Y-doped anatase TiO2 with 1 Y on the Ti sublattice and 1 Li at interstitial sites per 16 f.u., most stable configuration found, fully relaxed cell, P1 symmetry, ideal anatase axes with a ≤ b; PBEsol on r2SCAN+rVV10 geometries (remark: not checked against measurements); average Born effective charge of Y along the a axis 4.37 e; ⟨Z*_bb⟩ of Y 4.39 e; mean Born effective charge Z*_cc of Y 4.13 e; average Born effective charge of Ti along the a axis 6.33 e; ⟨Z*_bb⟩ of Ti 6.29 e; mean Born effective charge Z*_cc of Ti 5.59 e